| Crystal | Functional | Remark | E$_{HO}$ − E$_{VBM}$(bulk) [eV] | Lowest unoccupied level with respect to the bulk conduction band bottom [eV] |
|---|---|---|---|---|
| the Σ3 (11-1)/(-1-15)[1-10] asymmetric tilt grain boundary in diamond-cubic Si | PBEsol | from thin grains and few k-points, so it can be tenths of an eV off; a lower structure may exist | -0.14 | 0.17 |
| (102) TB in monoclinic HfO$_2$ | r2SCAN | from thin grains and few k-points, so it can be tenths of an eV off | -0.03 | 0.09 |